Calculated properties

| crystal | symmetry | method | volume [Å³ per atom] |
|---|---|---|---|
| N₂O₅Zr | P1̄ | HSE06+D3 | 15.0 |